Simulation summary

Formula; Space group; Case; Theory; Remark; Result
Al6GaNP6; Cm, no. 8; point defect Mg_{Al} (site 2 of 6), 1 in 18; GGA-PBEsol; doubtful; energy of substitution 1.2 eV
CaCuAs; P-62m; (10-10) surface, 11.7 Å film; r2SCAN meta-GGA; -; IP 2.3 eV